Simulation summary

Calculations on a substitutional chlorine impurity (Cl_O) in amorphous In-Ga-Zn-O of composition In:Ga:Zn = 1:1:4 (averaged over sites, Fermi level at EC, chemical potentials from ½Cl2 and ½O2) with hybrid DFT (HSE06) (remark: a learned potential made the glass; not checked against measurements) yield an E^f (q = +1) of 1.49 eV. Calculations on adsorbed SiH3SiH2 on the Mo–Si-terminated t-MoSi2(110) surface (t = tetragonal) with optB88-vdW//rev-vdW-DF2 (remark: the same calculation in rev-vdW-DF2 missed its lab check; an adsorbate has partly split) yield a formation energy with SiH4(g) and H2(g) as reference states of -1.81 eV. With DD-PBE0, we obtain for a peroxide defect formed by hole self-trapping (charge state +2) in low-density a-InGaZnO4 (5.24 g/cm³) (within a few Å of a VBM O site (initial bond lengths: O–Zn 1.83 and 1.90 Å, O–In 2.11 Å), EF = E_CBM, vs. pristine film) (remark: a learned potential made the glass; not checked against measurements, and a related check on crystals missed; one site in one model) an E^f (q = +2) of 5.35 eV. With optB88-vdW//rev-vdW-DF2, we obtain for NH2 adsorbed on Mo(321) (remark: the same calculation in rev-vdW-DF2 missed its lab check) a formation energy with NH3(g) and H2(g) as reference states of -1.75 eV. Calculations on the CH3CH2CHC/Ru(10-15) adsorption system with optB88-vdW//rev-vdW-DF2 (remark: the same calculation in rev-vdW-DF2 missed its lab check) yield a formation energy with CH4(g) and H2(g) as reference states of 2.27 eV. With RPBE//rev-vdW-DF2, we obtain for H/NiAl(110) (Al/Ni termination, O precoverage 10.7 nm⁻²) (0.94 nm² surface supercell) (remark: the same calculation in rev-vdW-DF2 missed its lab check on clean surfaces; the surface itself rearranges) a formation energy referenced to gas-phase H2 of -0.24 eV and a coverage-induced change in adsorption energy from the clean surface (positive if weaker) of -0.06 eV. With hybrid DFT (HSE06), we obtain for F on O's site in amorphous In-Ga-Zn oxide (In:Ga:Zn = 3:1:2) (at an O site originally bonded to Zn at 1.94 Å, Ga at 1.95 Å, Zn at 2.06 Å, In at 2.24 Å, Fermi level at the conduction band minimum, against ½F2 and ½O2) (remark: a learned potential made the glass; not checked against measurements; one site in one model; may include the glass's own relaxation) an E^f (q = +1) of -0.61 eV. With rev-vdW-DF2, we obtain for SiClF adsorbate on PtSi(011) with Si termination, indexed with axes b < a < c (remark: this method missed its lab check) an E_form using HF, SiH4, HCl and H2 gases as references of -2.65 eV. With r²SCAN+rVV10//rev-vdW-DF2, we obtain for the CHCNH/Rh(111) adsorption system (remark: the same calculation in rev-vdW-DF2 missed its lab check; the slab's lower magnetic state isn't used) a formation energy referenced to gas-phase CH4, NH3 and H2 of 2.82 eV. With optB88-vdW//rev-vdW-DF2, we obtain for atomic Hf adsorbed on Hf/N-terminated HfN(100) (remark: the same calculation in rev-vdW-DF2 missed its lab check; the program warned about an electronic state) a formation energy referenced to solid Hf of 2.17 eV. With rev-vdW-DF2, we obtain for cyclo[CH2CH2CH2CHCHCH] adsorbed on silicon-terminated C54-TiSi2(111) (remark: this method missed its lab check) a formation energy with CH4(g) and H2(g) as reference states of 5.06 eV. Calculations on oxygen vacancy in amorphous In–Ga–Zn–O (In:Ga:Zn = 1:3:6) (site average, EF at the conduction-band edge, referenced to ½O2) with DD-PBE0 (remark: a learned potential made the glass; not checked against measurements; some of its traps are shallow in r2SCAN, and may ionise in a larger cell) yield an E^f (q = 0) of 3.74 eV. With RPBE//rev-vdW-DF2, we obtain for Al(Me-amd) adsorbed on Ni(111) (Me-amd: N,N'-dimethylacetamidinate) (remark: the same calculation in rev-vdW-DF2 missed its lab check) a formation energy relative to Al(s), CH4(g), NH3(g) and H2(g) of 3.37 eV. Calculations on HfO2/GaN(0001) interface with a nearby oxygen vacancy (Ga-face (0001) GaN/a-HfO2 interface 1, site 2.5 Å into the HfO2, bonded to 3 Hf, EF = E_VBM of GaN, μ from O2 molecules) with DFT (r2SCAN) (remark: one site in one model; the defect moves or rebonds away from this site; not checked against measurements) yield a defect formation energy E_f for q = 0 of 4.83 eV. Calculations on Ta(CH3CH(CH2)CH3)I4 adsorbed on the Al-terminated Al3Ta(110) surface with r²SCAN+rVV10//rev-vdW-DF2 (remark: the same calculation in rev-vdW-DF2 missed its lab check; some starts fell apart, so it may be short-lived) yield a formation energy relative to Ta(s), CH4(g), HI(g) and H2(g) of -2.33 eV. Calculations on Cl interstitial in 1:1:2 (In:Ga:Zn) amorphous In-Ga-Zn oxide (site average, EF at the conduction-band edge, referenced to ½Cl2) with HSE06 (relaxed in HSE06) (remark: a learned potential made the glass; not checked against measurements) yield an E^f (q = -1) of -1.01 eV. With DD-PBE0, we obtain for O interstitial in 1:2:1 (In:Ga:Zn) amorphous In-Ga-Zn oxide (at a site where it rests at charge 0 as a peroxide ion, with O bonded to Ga at 1.97 Å, Zn at 2.06 Å, and O bonded to In at 2.15 Å, In at 2.16 Å, Fermi level at the conduction band minimum, against ½O2) (remark: a learned potential made the glass; not checked against measurements, and a related check on crystals missed; a single hole may be bound too weakly; one site in one model) an E^f (q = -1) of 0.15 eV. Calculations on a substitutional fluorine impurity (F_O) in amorphous In-Ga-Zn-O of composition In:Ga:Zn = 1:3:2 (original O coordination: 2 Ga at 1.84 and 2.01 Å, 2 Zn at 1.98 and 2.16 Å, electron chemical potential at the CBM, referred to half a molecule each of F2 and O2) with hybrid DFT (HSE06) (remark: a learned potential made the glass; not checked against measurements; one site in one model) yield an E^f (q = +1) of -0.12 eV and an E^f (q = -1) of 0.93 eV. Calculations on Ru(CH3NC(CH3)NCH2) adsorbed on Al-terminated RuAl(100) with r²SCAN+rVV10//rev-vdW-DF2 (remark: the same calculation in rev-vdW-DF2 missed its lab check) yield a formation energy relative to Ru(s), CH4(g), NH3(g) and H2(g) of 4.98 eV. With hybrid DFT (HSE06), we obtain for a peroxide defect (q = +2) formed by hole self-trapping in amorphous In-Zn oxide with In:Zn = 5:1 (on atoms within a few Å of an O site at the top of the valence band, originally bonded to Zn at 1.97 Å, Zn at 1.99 Å, In at 2.11 Å, In at 2.28 Å, Fermi level at the conduction band minimum, against the perfect film) (remark: a learned potential made the glass; not checked against measurements, and a related check on crystals missed; one site in one model) an E^f (q = +2) of 1.88 eV. With r²SCAN+rVV10//rev-vdW-DF2, we obtain for Sc(CH3NC(CH3)NCH2)(Me-amd)2 adsorbed on Al/Sc-terminated Al3Sc(111) (Me-amd: N,N'-dimethylacetamidinate) (remark: the same calculation in rev-vdW-DF2 missed its lab check) a formation energy relative to Sc(s), CH4(g), NH3(g) and H2(g) of 9.15 eV. With DFT (r2SCAN), we obtain for substitutional F on the O site in amorphous In-Ga-O (In:Ga = 3:1) (oxygen position formerly bound to gallium (1.91 Å) and indium (2.20, 2.21, 2.33 Å), electron chemical potential at the CBM, atomic references ½F2 and ½O2) (remark: a learned potential made the glass; not checked against measurements; one site in one model) an E^f (q = +1) of -1.10 eV. Calculations on F on O's site in amorphous In2O3 (at an O site originally bonded to In at 2.13 Å, In at 2.14 Å, In at 2.31 Å, In at 2.34 Å, Fermi level at the conduction band minimum, against ½F2 and ½O2) with HSE06 (relaxed in HSE06) (remark: a learned potential made the glass; not checked against measurements; one site in one model; the glass itself moved as HSE06 relaxed it) yield an E^f (q = +1) of -1.07 eV. With RPBE//rev-vdW-DF2, we obtain for adsorbed Al(CH2CHCH2)(C2H5) on Al/Co-terminated CoAl(110) (remark: the same calculation in rev-vdW-DF2 missed its lab check) a reaction energy of formation from solid aluminum, gaseous CH4 and gaseous H2 of 3.74 eV. With r²SCAN+rVV10//rev-vdW-DF2, we obtain for Si-terminated NbSi2(10-12) slab with adsorbed cyclo[CCCHCHCH] (remark: the same calculation in rev-vdW-DF2 missed its lab check; the surface itself rearranges) a formation energy with CH4(g) and H2(g) as reference states of 5.66 eV. With optB88-vdW//rev-vdW-DF2, we obtain for SiH2N(C(CH3)(NCH(CH3)2))(CH(CH3)2) adsorbed on Ni/Si-terminated NiSi(010) (axes b < a < c) (remark: the same calculation in rev-vdW-DF2 missed its lab check) an E_form using CH4, NH3, SiH4 and H2 gases as references of 3.82 eV. With RPBE//rev-vdW-DF2, we obtain for CH2C(CH)OH adsorbed on Cu(111) (remark: the same calculation in rev-vdW-DF2 missed its lab check) a formation energy referenced to gas-phase CH4, H2O and H2 of 5.63 eV. With DFT (r2SCAN), we obtain for substitutional F on the O site in amorphous In-Zn-O (In:Zn = 1:2) (where the host O had bonds of 1.88 Å to Zn and 2.03 and 2.05 Å to In, Fermi level at the bottom of the conduction band, with respect to 1/2 F2 and 1/2 O2) (remark: a learned potential made the glass; not checked against measurements; one site in one model; in a larger cell the conduction band may take its electrons) an E^f (q = -1) of 0.12 eV. With r²SCAN+rVV10//rev-vdW-DF2, we obtain for adsorbed C atom on CH-precovered Ir(111), CH precoverage 7.8 × 10¹⁴ cm⁻² (1.03 nm² surface supercell) (remark: the same calculation in rev-vdW-DF2 missed its lab check on clean surfaces) a formation energy with CH4(g) and H2(g) as reference states of 2.32 eV and a coverage-induced change in adsorption energy from the clean surface (positive if weaker) of 0.92 eV. With RPBE//rev-vdW-DF2, we obtain for Mo(OH)Cl4 adsorbed on the Si-terminated Mo5Si3(110) surface (remark: the same calculation in rev-vdW-DF2 missed its lab check) a formation energy relative to Mo(s), HCl(g), H2O(g) and H2(g) of -2.51 eV. With RPBE on r²SCAN geometries, we obtain for a neutral N vacancy in ZrN [Fm-3m] (rich limits set by the pure elements or spontaneous vacancies, ignoring other compounds) (remark: not checked against measurements) an E_f (Zr-rich) of 0.00 eV and an E_f (N-rich) of 1.97 eV. Calculations on B2 adsorbed on Al/Ir-terminated IrAl(110) with r²SCAN+rVV10//rev-vdW-DF2 (remark: the same calculation in rev-vdW-DF2 missed its lab check) yield a formation energy with BH3(g) and H2(g) as reference states of -1.30 eV.